Calculated properties

tetragonal PbCdSeTe (P4̄m2) by PBEsol → direction-averaged hole mass mh (harmonic mean) 0.567 m_e
orthorhombic C₂N₂Te₂ (P2₁2₁2₁), pressurized to 1 GPa by rev-vdW-DF2 (remark: doubtful) → direction-averaged hole mass mh (harmonic mean) 2.303 m_e
orthorhombic C₅H₁₂Cl₂N₂Pd (P2₁2₁2₁), pressurized to 1.5 GPa by rVV10 (remark: doubtful) → direction-averaged hole mass mh (harmonic mean) 3.934 m_e
MnTiBr6 (R-3) by SCAN (remark: doubtful) → direction-averaged hole mass mh (harmonic mean) 0.920 m_e
cubic CaSiO3 perovskite (Pm-3m), -1.5% biaxial strain in the (001) plane by TPSS (remark: doubtful) → direction-averaged hole mass mh (harmonic mean) 0.891 m_e
orthorhombic Mg₂Zn₃SeSTe₃ (C222₁) by PBEsol+U (remark: doubtful) → direction-averaged hole mass mh (harmonic mean) 0.340 m_e
cubic NaCdF₃ (Pm3̄m) by r²SCAN (remark: doubtful) → direction-averaged hole mass mh (harmonic mean) 0.999 m_e
Cu2AlInO4 (R-3m) by r²SCAN (remark: doubtful: two programs disagree under PBEsol) → direction-averaged hole mass mh (harmonic mean) 2.994 m_e
CO2 (C2/m) by r²SCAN+rVV10 (remark: doubtful) → direction-averaged hole mass mh (harmonic mean) 1.969 m_e
monoclinic C₇H₈N₄Te (P2₁) by LDA (remark: doubtful) → direction-averaged hole mass mh (harmonic mean) 5.043 m_e
monoclinic Cs₂SrSnGeTe₄ (Cm), constrained to the Cs₂SrSnGeSe₄ lattice by mBEEF → direction-averaged hole mass mh (harmonic mean) 0.447 m_e
monoclinic GaAlBP₃ (Cm) by LDA → direction-averaged hole mass mh (harmonic mean) 0.285 m_e
rhombohedral Sb₂S₃ (R3̄c), pressurized to 1.5 GPa by r²SCAN → direction-averaged hole mass mh (harmonic mean) 0.625 m_e, median ħω of optical transitions 3.619 eV
rhombohedral Ba₃NiO₄ (R3̄c) by PBEsol (remark: doubtful) → direction-averaged hole mass mh (harmonic mean) 3.995 m_e
Ti4PdPtNi2Si4 (Pm), on the lattice of Hf4PdPtNi2Si4 by PBEsol → direction-averaged hole mass mh (harmonic mean) 1.204 m_e
tetragonal K₂MnCl₄Br₂ (I4/mmm), +2.4% uniaxial deformation along [001] by PBEsol (remark: doubtful) → direction-averaged hole mass mh (harmonic mean) 1.227 m_e
orthorhombic LaHfNO₂ (Pmma), pressurized to 2.5 GPa by r²SCAN → direction-averaged hole mass mh (harmonic mean) 0.635 m_e
trigonal AlGeTe₃ (P3̄1m) by vdW-DF2 → direction-averaged hole mass mh (harmonic mean) 0.346 m_e
monoclinic S (C2/c), +3% shear deformation between [010] and [001] by rev-vdW-DF2 → direction-averaged hole mass mh (harmonic mean) 0.391 m_e, total energy per atom referenced to zero strain 0.856 meV/atom, shearing stress (τ) 0.377 GPa
CClN (R3m) by r²SCAN+D3(BJ)+SOC → direction-averaged hole mass mh (harmonic mean) 1.814 m_e
triclinic Ag₂HgSiSeTe₃ (P1) by r²SCAN (remark: doubtful) → direction-averaged hole mass mh (harmonic mean) 0.450 m_e
tetragonal LiZn₂GaS₄ (I4̄2m) by PBEsol+D3 → direction-averaged hole mass mh (harmonic mean) 0.525 m_e
Pb3Sc2O6 (I4/mmm) by mBJ → direction-averaged hole mass mh (harmonic mean) 1.205 m_e
AlSnTe3 (P-31m) by PBEsol+D3 → direction-averaged hole mass mh (harmonic mean) 0.481 m_e
monoclinic AlBi₃Mo₄N₁₂ (C2) by PBEsol → direction-averaged hole mass mh (harmonic mean) 0.968 m_e
Rb3TaSeTe3 (R3m) by LDA → direction-averaged hole mass mh (harmonic mean) 0.764 m_e
C10H8Br2Cl2N2Pd (P-1), at 2 GPa by LDA (remark: doubtful) → direction-averaged hole mass mh (harmonic mean) 3.151 m_e
monoclinic C₁₂H₆N₂O₂S (P2₁/c), pressurized to 2 GPa by rVV10 (remark: doubtful: the cell isn't fully relaxed) → direction-averaged hole mass mh (harmonic mean) 2.551 m_e
rocksaline MgMoN₂, -0.5% uniaxial deformation along [112̄0] by r²SCAN → direction-averaged hole mass mh (harmonic mean) 0.421 m_e, total energy per atom referenced to zero strain 0.432 meV/atom, axial stress under uniaxial loading (tensile positive) -2.611 GPa
tetragonal BaSr₂GaO₄F (I4/mcm) by r²SCAN (remark: doubtful) → direction-averaged hole mass mh (harmonic mean) 2.359 m_e
monoclinic TaNbI₆Br₂ (C2), under uniaxial strain of +1.5% in the [010] direction, other dimensions fixed by r²SCAN+D3(BJ) (remark: doubtful) → direction-averaged hole mass mh (harmonic mean) 0.864 m_e
rhombohedral HfSi₄C₅ (R3m) by PBEsol → direction-averaged hole mass mh (harmonic mean) 0.652 m_e